First-principles data

PdCs2ClF3 (Amm2)
functional: r2SCAN
nearest neighbours (Pd–F): 1.97 Å
nearest neighbours (Pd–Cl): 2.28 Å
nearest neighbours (Cs–F): 3.03 Å

BaMg2As2O8 (R-3)
functional: r2SCAN
gap slope with pressure: -2.8 meV/GPa
calculated gap slope with log volume: 0.15 eV
calculated least direct gap slope with log volume: 0.15 eV
hydrostatic bulk modulus: 52.5 GPa

Ca3YIn12 (P4/mmm)
functional: r2SCAN
colour CIELAB (L*): 92
colour CIELAB (a*): 0.00
colour CIELAB (b*): 2
colour CIELAB (C*): 2

GaCoHf4 (I422)
functional: r2SCAN
nearest neighbours (Co–Ga): 2.63 Å
nearest neighbours (Hf–Co): 2.78 Å

Mn2SnTe4 (Pnma)
functional: r2SCAN+rVV10
sizes of spin moments (with spin-orbit coupling, Mn): 4.40 μB

Au9CuMn2 (P4/mmm)
functional: r2SCAN
net magnetic moment: 0.00 μB/atom

Sn2Pd3Sb (Cmcm)
functional: r2SCAN
volume: 20.2 Å³/atom

RuNi5Cr2 (Immm)
functional: r2SCAN
nearest neighbours (Cr–Ni): 2.52 Å
nearest neighbours (Cr–Ru): 2.52 Å
nearest neighbours (Ni–Ni): 2.52 Å